Crystal & Space group & Case & Method & Remark & Result \\
\hline
reaction Ni(CH2CHCH2)2* → Ni(CH2CHCH2)* + CH2CHCH2* on Ni-terminated δ-Ni2Si(100) (axes b < a < c) precovered with 22.9 Ni per nm² & - & cell cross-section 1.05 nm^2 & RPBE//rev-vdW-DF2 & close to its periodic image, so may depend on the cell's size; an adsorbed state may be short-lived; no saddle, as the path falls straight to the products & energy of the proposed path's top above the adsorbed reactant 0.17 eV \\
β-Ga$_{2}$O$_{3}$ & C2/m, No. 12 & Mg-on-Ga substitution next to a Cl-on-O substitution, ground-state configuration in each charge state & hybrid DFT (HSE06) & the supercell may bias an open shell's anisotropy; not checked against measurements & change in formation energy at a hydrostatic volume change of -1.5% (charge +1, Fermi level at the valence band top) 228 meV; change in formation energy at a hydrostatic volume change of +1.5% (charge +1, Fermi level at the valence band top) -226 meV; change in formation energy at -2% biaxial strain in the (001) plane (charge +1, Fermi level at the valence band top) 331 meV; change in formation energy at +2% biaxial strain in the (001) plane (charge +1, Fermi level at the valence band top) -207 meV; change in formation energy at -1% strain under uniaxial stress along [100] (charge +1, Fermi level at the valence band top) 24 meV; change in formation energy at +1% strain under uniaxial stress along [100] (charge +1, Fermi level at the valence band top) -21 meV \\
aqueous Si-H bond oxidation of SiF$_{3}$-H by H$_{2}$O$_{2}$ (with NH$_{3}$) & - & +3 explicit H2O, [preassociated etchant] = 1 M, stepwise oxidation & r²SCAN-D4/SMD//B3LYP-D4 & this method missed its lab check; no saddle was found, so a constrained structure stands in for it & Gibbs energy of the first transition state relative to the separated reactants (Si-O forms and H transfer, 25 °C) 30.8 kJ/mol \\
amorphous SiO2 of ordinary density, built by bond switching & - & one Xe atom, at one cell's bottleneck, in a ring of 10 Si and 10 O atoms, centred 2.56 Å from the nearest atom of the undisturbed glass, closest contact Xe to O 2.92 Å & rev-vdW-DF2 on r²SCAN+rVV10 geometries & not checked against measurements; the glass is a bond-switching model & barrier to permeation (highest point of the easiest path through the glass, relative to the free gas) 1.35 eV; barrier to diffusion (highest point of the easiest path through the glass, relative to the lowest site) 1.56 eV \\
aqueous conversion of [Mo(HPO4)(H2O)5]⁺ (octahedral, quartet, ligand bound by 1 phosphoryl O, protonated at phosphoryl O) to [Mo(H2PO4)(OH)(H2O)4]⁺ (octahedral, quartet, ligand bound by 1 phosphoryl O, protonated at phosphoryl O ×2) & - & balanced by liquid water; ligand, in any protonation state: phosphate & LC-ωPBE-D3(BJ)/SMD//B3LYP-D4 with no outer waters & not checked against measurements & standard Gibbs energy change at 25 °C 1.4 kJ/mol \\
surface-hydroxylated bixbyite-structured In$_{2}$O$_{3}$(111) bearing 3.4 bridge-bonded OH per nm² & - & N atom (in C8H24N4Ta; bonded to 2 C and Ta) of the adsorbed product of the step O-H* + Ta(NMe2)5 → O-Ta(NMe2)4* + HNMe2, surface coverage 0.56 nm⁻² & r²SCAN on r²SCAN+rVV10 geometries & the product may have lower forms & Bader charge of N (ground state) -1.26 e; Bader charge of N (with the core hole, counting its charge) -1.18 e; adsorbate's gain of Bader electrons with the core hole (which overstates the charge transfer) 0.19 \\
SiH2CH3 adsorbed on Si-terminated Mo3Si(110) precovered with 3.0 CO per nm² & - & 1.35 nm² cell & r²SCAN+rVV10//rev-vdW-DF2 & the same calculation in rev-vdW-DF2 missed its lab check on clean surfaces & formation energy (against CH4(g), SiH4(g) and H2(g)) -1.24 eV; change in adsorption energy from the clean surface (positive if weaker) -0.04 eV \\
cubic ZnS & - & N-on-S substitution, N↑ − N↓ equivalent to 0 μB at q = +1 and 1 μB at q = 0 & DFT (r2SCAN) & it has rearranged away from the named sites; one charge would lose its carrier to a band; such values missed their lab check & relaxation energy (charge 0, from the geometry of charge +1) 3.24 eV \\
reaction Si$_{2}$H$_{6}$* + I* → SiH$_{3}$SiH$_{2}$* + HI* on Mo/Si-terminated tetragonal MoSi$_{2}$(110) & - & - & rev-vdW-DF2 & this method missed its lab check; an adsorbate has partly split & activation barrier from the separately adsorbed reactants 1.08 eV \\
4H-SiC & - & Rh interstitial, 4H polytype, charge +1, spin 1, about C3v symmetry, nucleus: Si with 4 C at 1.79 to 2.04 Å and 1 Rh at 2.17 Å, 2.17 Å from the atom with the most spin, mean of 3 alike & r²SCAN on HSE06 geometries & the ground state is unsure & net spin on the atom (in its Voronoi cell) 0.040 electrons \\
OH-terminated m-HfO$_{2}$($\bar{1}$11) (terminal OH: 2.3 nm⁻², bridging OH: 2.3 nm⁻²) & - & Si atom (in I3Si; bonded to 3 I, and to O of the surface) of reacted SiI4 (split into I3Si (on Hf and O) and I (on Hf)), surface coverage 0.76 nm⁻² & PBEsol ΔSCF on r²SCAN+rVV10 geometries & its lab check passed, but had no case like this; other products may be lower & core-level Si 2p3/2 binding energy (from the vacuum level of the adsorbate-free surface, calibrated to one measured line) 107.64 eV \\
reaction Ru(acac)2(CO)2* + O* → Ru(CH3C(O)CHC(CH2)O)(acac)(CO)2* + OH* on Ru(10-15) precovered with 5.9 O per nm² & - & 1.69 nm² cell, acac: acetylacetonate & RPBE//rev-vdW-DF2 & the layer rearranges into a higher form than its reference, and a lower one may exist; the search may have missed a lower arrangement of the layer & activation barrier from the separately adsorbed reactants 1.53 eV \\
(2×2) reconstruction of clean InP(111)A & - & reaction GaCl3(g) → GaCl2* + Cl* (dissociative adsorption; GaCl2 goes to the P atom and Cl to the In atom) at two bonded surface atoms (bare In and bare P), periodic surface cell, 1.80 nm² & RPBE//r²SCAN+rVV10 & r2SCAN+rVV10 missed its lab check on barriers; other bonds change too & reverse barrier 1.02 eV \\
a-InGaZnO (In:Ga:Zn = 5:1:6) & - & Ga atom (bonded to 4 O; 3.72 Å from the defect) at an O vacancy holding two H (charge 0; as two H on metals; the missing O was bonded to 4 Zn; nearest metals Zn at 1.9 Å, Zn at 1.9 Å, Zn at 1.9 Å, Zn at 2.2 Å and Ga at 3.5 Å) & DFT (r2SCAN) & such values missed their lab check; a learned potential made the glass & quadrupole coupling C_Q of ⁷¹Ga -6.9 MHz; field-gradient asymmetry η 0.65 \\
wurtzite GaN & - & Si-on-Ga substitution next to a Cd-on-Ga substitution, charge 0, C1 symmetry, local vibrational mode: the 4th highest of 10 found about its light atoms, mainly a stretch of N-Si & DFT (r2SCAN) & the defect has a further local mode, which wasn't calculated; may lie within the host's longitudinal optical band & isotope shift of the harmonic wavenumber (³⁰Si in place of ²⁸Si at the defect's Si) -3.5 cm-1; isotope shift of the harmonic wavenumber (¹⁵N in place of ¹⁴N at an N 1.79 Å from the defect's Si) -9.9 cm-1 \\
the reaction Mo(CH2CHCH2)Cp(CO)2* → Mo(CH2CHCH2)(CO)2* + (Cp)* on Mo(321) & - & - & harmonic transition-state theory on rev-vdW-DF2 & this method missed its lab check on barriers & log10 of the backward rate constant in s⁻¹ (300 °C, per site at unit coverages) -4.0 \\